Calculated properties

When an In dopant on an Al site (In_{Al}) in aluminum nitride (zero net charge) is calculated with GGA-PBEsol, the on-site force constant of In (softest direction) is 18.3 eV/Å², the on-site force constant of In (intermediate direction) is 20.1 eV/Å² and the on-site force constant of In (stiffest direction) is 20.1 eV/Å².
When bixbyite indium(III) oxide (In position, site symmetry C2) is calculated with GGA-PBEsol, the on-site force constant of In (softest direction) is 12.3 eV/Å², the on-site force constant of In (intermediate direction) is 15.7 eV/Å² and the on-site force constant of In (stiffest direction) is 18.3 eV/Å².